| Compound | System | Method | Remark | Result |
|---|---|---|---|---|
| isolated slab with 8 metal-atom layers built from bulk ferroelectric Pca21 Hf0.5Zr0.5O2 in the (110) orientation | c-axis polarization, plane-by-plane Hf/Zr alternation, top and bottom each with 1 × (2 F in place of one O) per 37 Å² cell | r²SCAN+rVV10 | the same calculation in HSE06 missed its lab check; the k-mesh can miss a band edge | E_vac − E_VBM(bulk) averaged over both surfaces 8.32 eV |
| isolated slab with 8 metal-atom layers built from bulk ferroelectric Pca21 ZrO2 in the (111) orientation | P ∥ c, F⁻(ads) on the P+ face and substitutional F_O on the P− face, 1 of each per 46 Å² cell | r²SCAN+rVV10 | not checked against measurements; the k-mesh can miss a band edge | surface ionization energy at the positive end of the polarization 7.14 eV; IP (P⁻ surface) 6.84 eV; electron affinity (EA) on the face with positive polarisation charge 3.03 eV; electron affinity χ of the negatively poled surface 2.74 eV; computed energy gap (counting any surface states) 4.11 eV |
| m-HfO2 (-111) slab in vacuum (P21/c, 2 cation layers) | pristine surface | r²SCAN+rVV10 | the same calculation in HSE06 missed its lab check; the k-mesh can miss a band edge | E_vac − E_VBM(bulk) averaged over both surfaces 7.09 eV |